Q: What does HSE06 give for a two-dimensional (2D) nanosheet of MoO2?
A: The calculated band gap is 1.60 eV.

Q: What does PBE give for an Au2O3(010) slab [Fdd2, No. 43] (9.6-Å-thick slab)?
A: The calculated band gap is 0.19 eV.